First-principles data

Calculations on Pt7Ti [#139] with r²SCAN yield a shear modulus of elasticity of 85 GPa and a modulus of elasticity in tension of 231 GPa.

Calculations on Li2GeF6 [P42/mnm] with HSE06 yield a calculated E_gap of 8.80 eV.

With HSE06, we obtain for calcium nitride chloride [#166] a volume per atom of 19.1 Å3/atom.

Calculations on Ti3Ba3O8 [#123] with r²SCAN (remark: the magnetic order is undecided) yield a largest atomic magnetic moment of 0.34 μB.